Calculations on HfTa₅Mo₆(001) [No. 71] (20.4 Å thin film) with HSE06 yield a density of states within about 0.2 eV of the Fermi level of 0.710 states/eV per atom.
Calculations on the (100) surface of LaNi9In2 [P4/mbm] (12.3 Å film) with optPBE-vdW yield a density of states within about 0.2 eV of the Fermi level of 1.245 states/eV per atom, a spin polarisation near the Fermi level of -40.92 % and a largest spin moment on one atom of 0.357 μB.
Calculations on Ta₂NbSiC₄(112̄0) [No. 156] (4.9 Å thin film) with r2SCAN yield a density of states within about 0.2 eV of the Fermi level of 0.204 states/eV per atom.
Calculations on the (101) surface of AgCuGa4 [P4/mmm] (10.2 Å film) with r2SCAN yield a density of states within about 0.2 eV of the Fermi level of 0.337 states/eV per atom.
With PBEsol, we obtain for Sc₆As₂S(110) [No. 12] (14.1 Å thin film) a density of states within about 0.2 eV of the Fermi level of 1.218 states/eV per atom.
Calculations on the (10-10) surface of Ni5Si [P-62m] (3.7 Å film) with r2SCAN+rVV10 yield a density of states within about 0.2 eV of the Fermi level of 0.785 states/eV per atom, a spin polarisation near the Fermi level of -51.18 % and a largest spin moment on one atom of 0.606 μB.
Calculations on a slab cut parallel to the (101̄0) plane of Zr₃Ir₂PdAl₃ (approximately 12 Å thick, indexed in the unit cell of the ordered structure) with PBEsol yield a density of states within about 0.2 eV of the Fermi level of 0.688 states/eV per atom.
With MS-B86bl, we obtain for Ba₂AgCu [No. 11] a density of states within about 0.2 eV of the Fermi level of 0.735 states/eV per atom.
Calculations on Pt₂NiCuAl₆(112̄0) [No. 156] (4.1 Å thin film) with LDA (remark: doubtful) yield a density of states within about 0.2 eV of the Fermi level of 0.457 states/eV per atom.
With MS-B86bl, we obtain for ZrTi₃C₂S₂ [No. 156] a density of states within about 0.2 eV of the Fermi level of 0.234 states/eV per atom.
With PBEsol, we obtain for RhPd₂Cu₅(100) [No. 139] (5.7 Å thin film) a density of states within about 0.2 eV of the Fermi level of 1.144 states/eV per atom.
With PBEsol, we obtain for the (110) surface of FeRhCoGa [F-43m] (6.2 Å film) a density of states within about 0.2 eV of the Fermi level of 0.732 states/eV per atom, a spin polarisation near the Fermi level of -41.79 % and a largest spin moment on one atom of 3.023 μB.
With PBEsol, we obtain for corundum-type V₂O₃(112̄0) (9.5 Å thin film) a density of states within about 0.2 eV of the Fermi level of 0.509 states/eV per atom, a spin polarisation near the Fermi level of 34.22 % and a largest spin moment on one atom of 1.008 μB.
With r2SCAN, we obtain for Sc₅AuAl₄ [No. 123] (remark: doubtful) a density of states within about 0.2 eV of the Fermi level of 0.597 states/eV per atom.
Calculations on the (11-20) surface of V3WAl2C2 [P3m1] (4.4 Å film) with r2SCAN+SOC yield a density of states within about 0.2 eV of the Fermi level of 0.419 states/eV per atom.
Calculations on ZrTiSe₂Te₂ [No. 10] with rVV10 yield a density of states within about 0.2 eV of the Fermi level of 0.321 states/eV per atom, a shear modulus (Hill average) of 19.42 GPa, a Young's modulus (Hill average) of 48.61 GPa and a Poisson's ratio (Hill average) of 0.251.
With r2SCAN, we obtain for a slab cut parallel to the (110) plane of Ti₃Te₄ (approximately 7 Å thick, with Se on the outermost Te sites) a density of states within about 0.2 eV of the Fermi level of 0.507 states/eV per atom, a spin polarisation near the Fermi level of -3.11 % and a largest spin moment on one atom of 0.909 μB.
With HSE06, we obtain for MnFe₃CoNi(110) [No. 99] (5.2 Å thin film) a density of states within about 0.2 eV of the Fermi level of 0.233 states/eV per atom, a spin polarisation near the Fermi level of -15.45 % and a largest spin moment on one atom of 4.018 μB.
Calculations on a slab cut parallel to the (100) plane of WCo₃ (~8 Å slab cut parallel to {0001} of the hexagonal parent structure, with Cu occupying the outermost Co sites) with HSE06 yield a density of states within about 0.2 eV of the Fermi level of 0.404 states/eV per atom.
With PBEsol, we obtain for IrNi2Sb6 [P-31m] a density of states within about 0.2 eV of the Fermi level of 0.311 states/eV per atom.
With PBEsol, we obtain for the (110) surface of Ta2NbWC4 [P4mm] (11.1 Å film) a density of states within about 0.2 eV of the Fermi level of 0.409 states/eV per atom.
Calculations on Au₂In₂Bi [No. 36] with r2SCAN yield a density of states within about 0.2 eV of the Fermi level of 0.310 states/eV per atom.
With HLE17, we obtain for a slab cut parallel to the (100) plane of NiAl₂ (approximately 8 Å in thickness, {100}-oriented with respect to the parent tetragonal axes) a density of states within about 0.2 eV of the Fermi level of 0.333 states/eV per atom.
Calculations on BaMg₅Pt₂ [No. 71] with v2-sregTM yield a density of states within about 0.2 eV of the Fermi level of 0.546 states/eV per atom.
With r2SCAN, we obtain for KNi₂Sb₂P₂(100) [No. 71] (15.7 Å thin film) a density of states within about 0.2 eV of the Fermi level of 0.459 states/eV per atom.
Calculations on Ca₄Sn₂N(001) [No. 141] (21.5 Å thin film) with PBEsol yield a density of states within about 0.2 eV of the Fermi level of 0.573 states/eV per atom.
With HISS, we obtain for YbHg(110) [No. 221] (15.6 Å thin film) (remark: doubtful) a density of states within about 0.2 eV of the Fermi level of 0.532 states/eV per atom.
With r2SCAN+SOC, we obtain for Sc₂MoGa₅(100) [No. 107] (15.3 Å thin film) a density of states within about 0.2 eV of the Fermi level of 0.450 states/eV per atom.
Calculations on Hf₂ZrCo₃(110) [No. 123] (4.4 Å thin film) with HSE12s yield a density of states within about 0.2 eV of the Fermi level of 0.579 states/eV per atom, a spin polarisation near the Fermi level of -31.11 % and a largest spin moment on one atom of 1.732 μB.
With HSE06, we obtain for La₂Au₆Al(112̄0) [No. 164] (6.3 Å thin film) a density of states within about 0.2 eV of the Fermi level of 0.387 states/eV per atom.
With r2SCAN, we obtain for Sc₄IrCu₂Zn [No. 166] a density of states within about 0.2 eV of the Fermi level of 0.635 states/eV per atom.
With r2SCAN+rVV10, we obtain for Ti3Fe2Ga [P4/mmm] a density of states within about 0.2 eV of the Fermi level of 0.546 states/eV per atom.